reaction Rh(CH2CHCH2)(CO)2(g) + 21/2 H2O2(g) → Rh(s) + 5 CO2(g) + 13 H2O(g) by CCSD(T) with measured sublimation enthalpies -> reaction enthalpy ΔH at T = 298 K -36.19 eV